DFT results

## Sc4PdGa3 in Pmm2, neutral Pd vacancy, 32-atom cell, from the pure elements
DFT (PBEsol) results
defect formation energy: 2.57 eV

## Ca3CuRhO6 in #15, neutral Rh on the Ca site (site 2 of 2), 44-atom simulation cell, with respect to the elemental phases
DFT (PBEsol) results
defect formation energy: 6.31 eV

## AgHg2InS4 in #121, neutral O interstitial, 32-atom simulation cell, with respect to the elemental phases
MACE-MPA-0 (machine-learned potential) results
remark: doubtful
defect formation energy: -0.67 eV

## CdSn7O8 in Pmm2, neutral H interstitial, 32-atom cell, from the pure elements
MACE-MPA-0 (machine-learned potential) results
remark: doubtful: it includes the strain energy of another functional's geometry
defect formation energy: 0.42 eV

## Sr2IrGa2 in C2/m, neutral Sr vacancy (next to 5 Ga and 3 Ir), 30-atom cell, from the pure elements
mBEEF results
remark: doubtful: it includes the strain energy of another functional's geometry
defect formation energy: 2.11 eV

## La2MnRh3Sb4 in P-4m2, neutral Sb vacancy (site 3 of 3), 30-atom cell, from the pure elements
DFT (PBEsol) results
defect formation energy: 3.07 eV

## InAl2BN4 in #111, neutral N vacancy, 32-atom simulation cell, with respect to the elemental phases
SevenNet-0+D3(BJ) (machine-learned potential) results
defect formation energy: 1.97 eV

## Al5N4As in #8, neutral Al vacancy (next to 3 N), 30-atom simulation cell, with respect to the elemental phases
r2SCAN+SOC results
remark: doubtful: it includes the strain energy of another functional's geometry
defect formation energy: 4.81 eV